First-principles data

[HSE] monoclinic zirconia, Pd_Zr center, charge +2, spin 1, about C1 symmetry, nucleus: Pd with 6 O at 1.94 to 2.10 Å, part of the defect, 1.99 Å from the atom with the most spin (remark: transition-metal guests' couplings missed their lab check; a lower, rearranged state exists; the orbital term is left out, and may be large): axial term (A∥ − a)/2 of the hyperfine interaction with the palladium-105 nucleus = 2.07 MHz